Crystal, Theory, Remark, Result
bimolecular oxidative-addition reaction between RuH2(PF3)3(g) and SiH4(g) producing RuH3(SiH3)(PF3)3(g), r2SCAN-D4 on a saddle from the learned potential OrbMol-v2, not checked against measurements; DFT didn't confirm this saddle, "TS electronic energy relative to the isolated reactants (singlet surface, step 2 of 2) -111.6 kJ/mol"
reaction ReF6(g) + Si2H6(g) → Re(SiH3)F5(g) + SiH3F(g), r2SCAN-D4 on a saddle from the learned potential OrbMol-v2, not checked against measurements; DFT didn't confirm this saddle; strong spin-orbit coupling is left out, ΔEel(TS) vs. isolated reactants for the S = 1/2 path 118.4 kJ/mol
reaction CrO2Cl2(g) + SiH2Cl2(g) → CrO2(SiHCl2)Cl(g) + HCl(g), PW6B95-D3(BJ) on a saddle from the learned potential OrbMol-v2, not checked against measurements; DFT didn't confirm this saddle, electronic energy change from the separated reactants to the transition structure on the singlet potential energy surface 132.1 kJ/mol
protonolysis reaction IrHF5(g) + H2(g) → IrH2F4(g) + HF(g), PW6B95-D3(BJ) on a saddle from the learned potential OrbMol-v2, not checked against measurements; DFT didn't confirm this saddle; a far lower saddle may exist; strong spin-orbit coupling is left out, "transition-state electronic energy relative to the separated reactants (doublet path, step 2 of 2) 34.2 kJ/mol"
the gas-phase ligand exchange TaCp(CO)4 + Al(CH3)3 → Ta(CH3)(CO)4 + Al(CH3)2Cp, PBE0-D3(BJ) on a saddle from the learned potential OrbMol-v2, not checked against measurements; DFT didn't confirm this saddle, electronic energy change from the separated reactants to the transition structure on the singlet potential energy surface 256.7 kJ/mol
gas-phase oxidative addition Ir(EtCp)(CO) + NH3 → IrH(EtCp)(NH2)(CO), r2SCAN-D4 on a saddle from the learned potential OrbMol-v2, not checked against measurements; DFT didn't confirm this saddle; strong spin-orbit coupling is left out, triplet transition-state electronic energy versus separated reactants 129.2 kJ/mol
gas-phase reaction between W(CH3)6 and atomic Cl yielding W(CH2)(CH3)5 and HCl by abstraction, r2SCAN-D4 on a saddle from the learned potential OrbMol-v2, not checked against measurements; DFT didn't confirm this saddle, ΔEel(TS) vs. isolated reactants for the S = 1/2 path -56.0 kJ/mol